compound & symmetry & functional & result \\
\hline
Cu2Li7N3 & No. 166 & r²SCAN & zz component of the Cu electric-field-gradient tensor in its principal axis system -10.9 ×10²¹ V/m²; electric field gradient asymmetry η at the copper nucleus 0.00; magnitude of the Cu quadrupole coupling constant 58.2 MHz; frequency of the uppermost Cu NQR line 29.1 MHz \\
Li3CmAs2 & No. 164 & r²SCAN & zz component of the As electric-field-gradient tensor in its principal axis system 1.07 ×10²¹ V/m²; electric field gradient asymmetry η at the arsenic nucleus 0.00; magnitude of the As quadrupole coupling constant 8.07 MHz; frequency of the uppermost As NQR line 4.03 MHz \\
Cr2GeNiO6 & No. 146 & r2SCAN+U & zz component of the Ni electric-field-gradient tensor in its principal axis system 0.40 ×10²¹ V/m²; electric field gradient asymmetry η at the nickel nucleus 0.00; magnitude of the Ni quadrupole coupling constant 1.57 MHz; frequency of the uppermost Ni NQR line 0.784 MHz; zz component of the Ge electric-field-gradient tensor in its principal axis system 1.81 ×10²¹ V/m²; electric field gradient asymmetry η at the germanium nucleus 0.00 \\
Cs4FeO3 & No. 2 & r2SCAN+U+rVV10 & zz component of the Fe electric-field-gradient tensor in its principal axis system 6.64 ×10²¹ V/m²; electric field gradient asymmetry η at the iron nucleus 0.21 \\